Within PBEsol, beryllium molybdate (BeMoO$_4$) (F-43m) (remark: doubtful) is found to have a reciprocal of the direction-averaged inverse hole effective mass of 2.416 mₑ.
chalcopyrite ZnGeP2 (I-42d) was studied in HSE06@PBE, where its theoretical energy band gap equals 1.89 eV. When it is measured, the band gap is 2.1 eV (chalcopyrite).